DFT results

When ordered InAs0.5P0.5 in P-4m2, No. 115 is calculated with r2SCAN+rVV10, the formation energy from the elements is -0.35 eV/atom.

When KRhSn in P4/nmm, No. 129 is calculated with DFT (r2SCAN), the formation energy from the elements is -0.38 eV/atom.

When Hg16Cd15MoO16Se16 in P1, No. 1 is calculated with DFT (r2SCAN), the formation energy from the elements is -0.63 eV/atom.

We ran DFT (r2SCAN) on Mn2Pd6Cu in Immm, No. 71 and found that its formation energy from the elements is -0.31 eV/atom.

We ran DFT (r2SCAN) on Sr5Bi3O in Pnma and found that its formation energy from the elements is -1.51 eV/atom.

We ran r2SCAN+rVV10 on In4As3Te in I-42m, No. 121 and found that its formation energy from the elements is -0.27 eV/atom.

We ran DFT (r2SCAN) on LiBa2ScO4 in P4/mmm, No. 123 and found that its formation energy from the elements is -2.93 eV/atom.

When In8Ru(PF6)7F6 in P-1, No. 2 is calculated with DFT (r2SCAN), the formation energy from the elements is -2.55 eV/atom.